| formula | space group | case | theory | remark | result |
|---|---|---|---|---|---|
| isolated In adatom on Ir(111) | - | adsorbed without reacting with the surface | PBEsol | the same calculation in r2SCAN+rVV10 missed its lab check | Eb = E_slab + E_atom − E_slab+atom 3.59 eV |
| the reaction AlH(Me-amd)* → AlH* + Me-amd* on Al-terminated NiAl(100) | - | Me-amd: N,N'-dimethylacetamidinate | RPBE//rev-vdW-DF2 | this method puts whole depositions too far uphill | reaction energy relative to isolated adsorbed species, without coadsorbate interactions -0.43 eV |
| the aqueous cleavage of the Ge-O bond of Ge(OH)3-OGe(OH)3 (a cluster model of GeO2) by acid hydrolysis with H3O⁺ | - | 6 further explicit waters, etchant at 1 mol/L, associative path | r2SCAN-D4/SMD//B3LYP-D4 | this method missed its lab check; probably too high, as the hydronium must stay beside the bond | Gibbs free energy of activation ΔG‡ at 25 °C for the greatest climb from the reactants or any previously reached minimum 34.3 kJ mol⁻¹; log10(k_Eyring/s⁻¹) per bond at 25 °C with 1 mol/L etchant 6.8 |
| α-aluminium oxide | R-3c, rhombohedral | Au dopant on an Al site, charge +1, spin 1/2, about C1 symmetry, nucleus: O with 3 Al at 1.90 to 2.08 Å and 1 Au at 2.01 Å, 2.01 Å from the atom with the most spin | HSE06 | - | ¹⁷O HFC principal value Aii (lowest in magnitude) -7.22 MHz; intermediate-magnitude principal value of the ¹⁷O hyperfine tensor -7.38 MHz; ¹⁷O A-tensor eigenvalue of largest magnitude -25.9 MHz; core contribution to the ¹⁷O Fermi contact term 4.45 MHz |
| an O vacancy near the interface of GeO2 on Ge(111) | - | 3.0 Å into the amorphous GeO2 from interface 1, at a site bonded to 2 Ge | TASK | one site in one model; not converged with the cell's size; the same calculation in HSE06 missed its lab check | effective electron correlation energy, U_eff, of the defect in charge state +1 -1.82 eV |
| 2×1-reconstructed (100) face of silicon with one hydrogen atom chemisorbed on every dimer atom | - | band of the bend of CH bonded to two C (mixed with the C-C stretch of CH bonded to two C; the highest in wavenumber of 9 such; one mode per cell) at the reacting site after the step Si-H* + SiPh(OMe)3 → Si-SiPh(OMe)2* + MeOH, supercell cross-section 1.2 nm² | r2SCAN+rVV10 | not checked against measurements; the product may have lower forms | per-cell infrared absorption intensity for light polarized normal to the surface 0.1 km/mol |
| Ba-doped, O-deficient tetragonal ZrO2 (P42/nmc) with Ba on 6.25% of cation sites and compensating vacancies on 3.12% of O sites | - | -2% biaxial strain relative to the polar phase's (001) plane, lowest-energy orientation for this phase, one Zr30Ba2O62 SQS cell | HSE06 on r2SCAN+rVV10 geometries | the same calculation in r2SCAN+rVV10 missed its lab check; the tetragonal cell is distorted, and is tetragonal only on average | film energy relative to the polar orthorhombic phase (Pca2_1) film -9.7 meV per formula unit |
| Hf at the Σ9 symmetric tilt boundary with GB plane (114) and tilt axis [1-10] in bcc Mo | - | areal solute density 1/0.84 nm⁻² | r²SCAN | not checked against measurements | free-surface segregation energy, ΔE_seg^FS, relative to substitutional solute in bulk Mo, for the lowest-energy site on either fracture surface (negative = segregation favored) -0.79 eV |
| interstitial O near the interface of amorphous HfO2 on amorphous InGa3Zn2O8 | - | 0.1 Å into the amorphous HfO2 from interface 2, bonded to 1 In + 2 O at charge +2, bonded to 2 Ga + 1 In + 1 Zn at charge -2, Fermi level at the VBM of amorphous InGa3Zn2O8, against O2 molecules | HSE06 | one site in one model; the defect moves or rebonds away from this site; not checked against measurements | ΔEf, charge state 0 0.62 eV; ΔEf, charge state -1 3.50 eV; ΔEf, charge state -2 5.10 eV |
| SiH2Cl2 + GeH2 → GeH3SiHCl2 (insertion, gas phase) | - | - | r2SCAN-D4//ωB97X-D3(BJ) | the same calculation in ωB97M-V missed its lab check on activation energies; a lower saddle may exist | ΔH‡(298 K) relative to separated reactants on the singlet surface -43.1 kJ mol⁻¹ |
| cubic titanium monocarbide | Fm-3m, cubic | vacancy-mediated Cd diffusion, on the Ti sublattice, in a pair with one Ti vacancy | optB86b-vdW on r2SCAN geometries | the same calculation in r2SCAN missed its lab check; a lower path may be missing | Q at fixed vacancy concentration 1.97 eV |
| zinc-blende ZnTe | - | Fe dopant on a Zn site, μ_tot(q = 0) = 4 μB, μ_tot(q = -1) = 3 μB | r²SCAN | - | configuration coordinate displacement ΔQ for the 0/-1 transition 1.83 amu^½ Å; maximum atomic displacement between charge states 0 and -1 0.05 angstrom |
| reaction H2* → 2 H* on Al-precovered (17.2 nm⁻²), Al-terminated Al3Ta(110) | - | cell cross-section 1.4 nm^2 | optB88-vdW//rev-vdW-DF2 | not checked against measurements; a stray imaginary mode, so a lower structure may lie near | reaction energy relative to isolated adsorbed species, without coadsorbate interactions 0.08 eV |
| cubic trinickel silicide | Pm-3m, cubic | I in an interstitial position, another low site, I takes a site of Si and pushes that atom out, I next to 12 Ni, host Si/Ni displaced off the lattice sites, 0.02 Å from the nearest ideal Si site | r²SCAN | - | energy quantum of the softest of the three localised iodine vibrations with the host held fixed 19 meV; I vibrational energy ħω (middle of three modes, frozen host lattice) 20 meV; highest of the three localised-mode energies of iodine (frozen host) 22 meV |
| a single Zr adatom on bare α-quartz SiO2(0001), closed by siloxane bridges | - | - | rev-vdW-DF2 | the same calculation in r2SCAN+rVV10 missed its lab check on barriers | hopping diffusion barrier E_hop along the lowest-barrier direction 0.192 eV; hopping diffusion barrier along the second easiest direction 0.217 eV |
| bare Cu2O(111) surface | - | ordered monolayer of the carboxylic acid C12H25NO2 (R-COOH → RCOO* + H*, R = 11-aminoundecyl, H* on a surface anion), coverage 4.84 molecules nm⁻², 3 per surface cell | rev-vdW-DF2 | a non-stoichiometric surface may be more stable; not every molecule is bonded to the surface; protons moved, so the layer isn't quite the equation's product; includes a rearrangement of the surface | count of tail torsion angles in the gauche state 0 per cell; average number of molecule–surface bonds 0.67 per molecule; average O–Cu bond length (molecule–surface) 1.88 angstrom |
| CpZr(NMe₂)₃ on bare Ti(0001) | - | adsorbed as the whole molecule, 0.84 per square nanometre | rev-vdW-DF2 | the program warned about an electronic state; partly dissociated, with a bond stretched by over 18%; at best metastable, as a reacted form is lower in r2SCAN+rVV10 | d_min(Zr_ads-Ti_surf) 2.79 angstrom |
| adsorbate-free Pt(111) | - | surface Pt atom (bonded to 9 Pt, and to C of the adsorbate; 0.2 Å above the adsorbate-free surface's top heavy atom; one of 3 alike) beside the adsorbed product of the step CCTBA → CO* + C11H10Co2O5* (CCTBA dissociates at its Co-C bond), θ = 0.94 nm⁻² | PBEsol ΔSCF on r2SCAN+rVV10 geometries | its lab check passed, but had no case like this; the program warned about the relaxation's electronic state; the product may have lower forms | Pt 4f7/2 BE (vs. EF, one-point calibration to experiment) 71.65 eV; Pt 4f7/2 CLS relative to the substrate component 0.59 eV |
| a-InGaO (In:Ga = 1:2) | - | Ga atom (bonded to 4 O; 2.87 Å from the defect) at interstitial H (charge -1; as a hydroxyl; nearest metals Ga at 2.4 Å, Ga at 2.6 Å, In at 2.7 Å, Ga at 2.9 Å and In at 2.9 Å) | LAK on r2SCAN geometries | such values missed their lab check; a learned potential made the glass; metals trap two of the electrons, and in HSE06 such forms are almost never as stable as charge +1; includes a lasting rearrangement of the glass; the sign means little, as η is near 1 | gallium-71 quadrupolar coupling C_Q -11.9 MHz |
| a-InGaZnO (In:Ga:Zn = 5:1:6) | - | nearest metal to an H on metal at an O vacancy holding one H (charge +1) | HSE06 on r2SCAN geometries | such values missed their lab check; a learned potential made the glass | arithmetic mean of the unsigned ⁷¹Ga quadrupole couplings C_Q (eQV_zz/h) at 6 such gallium sites 17.0 MHz; lowest absolute value of e²qQ/h (C_Q) for ⁷¹Ga among 6 such sites occupied by gallium 13.9 MHz; upper end of the range of unsigned ⁷¹Ga quadrupole couplings C_Q at 6 such gallium sites 20.8 MHz; 1σ width of the distribution of ⁷¹Ga quadrupolar coupling magnitudes C_Q over 6 sites where that atom is gallium 2.6 MHz |
| initially bare β-Si3N4(10-10), after adsorbing 0.8 HBr per nm² | - | 1.32 nm² cell | r2SCAN+rVV10 | a rebuilt layer, which a real surface needn't reach; from a provisional projection | ICOHP(Br-Si), mean for added Br bonded to 1 Si -7.04 eV; average covalent bond order ICOBI between Br and Si for newly added Br bonded to 1 Si 0.91 |
| Re_5/ML-MoSe2 (ML = monolayer) | - | adsorbed without reacting with the surface | r2SCAN+rVV10 | this method missed its lab check | energy difference between heaped or upright and flat-lying structures (former minus latter) -1.91 eV |
| HO2⁻ attack on the Ti-N bond of TiF3-NH2 in water, with the O-O bond of HO2⁻ kept intact (cluster model of an oxidised Ti nitride surface) | - | 1 M etchant, 3 more waters treated explicitly, bond from the metal to the incoming group forms first | ωB97M-V/C-PCM//B3LYP-D4 | this method missed its lab check; includes the metal's uptake of water; the metal may hold too few waters | reactant-complex free energy at 25 °C, referenced to the free reactants -160.3 kJ mol⁻¹; free energy of the Ti–O bond-forming transition state TS1 relative to the isolated reactants at 25 °C -131.3 kJ mol⁻¹; Gibbs free energy change from the separated reactants to the bond-intact intermediate bearing a new non-water ligand on the metal center at 25 °C -151.6 kJ mol⁻¹; ΔG of TS2 vs. separated reactants (Ti–N cleavage, 25 °C) -128.4 kJ mol⁻¹; ΔG(separated reactants → product complex) at 25 °C -185.6 kJ mol⁻¹ |
| CF3CHCHC(CF3)O adsorbed on Al/Cu-terminated θ-CuAl2(101) | - | - | optB88-vdW//rev-vdW-DF2 | the same calculation in rev-vdW-DF2 missed its lab check; the surface itself rearranges | adsorption energy ΔE_ads (exothermic negative) -2.42 eV; formation energy relative to H2O(g), CH4(g), HF(g) and H2(g) 6.96 eV |